OH-terminated α-cristobalite SiO₂(101) with 4.9 single Si-OH groups per nm², loss peak (mostly the O-H stretch of weakly hydrogen-bonded OH bonded to Si; the higher in wavenumber of 2 such) in the infrared difference spectrum (after less before, reacting groups only, field normal to the surface, 20 cm-1 line width) of the step Mo(CO)6 → Mo(CO)5* + CO, A_cell = 1.6 nm² by r2SCAN+rVV10 (remark: not checked against measurements; the product may have lower forms) => infrared intensity lost (per cell, as that of one line of the same height) 9.1 km/mol
β-Si3N4(0001) with 6.0 NH2 and 6.0 NH per nm², loss peak (mostly the N-H stretch of weakly hydrogen-bonded NH bonded to two Si) in the infrared difference spectrum (after less before, reacting groups only, field normal to the surface, 20 cm-1 line width) of the step N-H* + SiCl4 → N-SiCl3* + HCl, 1.5 nm² cell by r2SCAN+rVV10 (remark: not checked against measurements; the product may have lower forms) => infrared intensity lost (per cell, as that of one line of the same height) 22 km/mol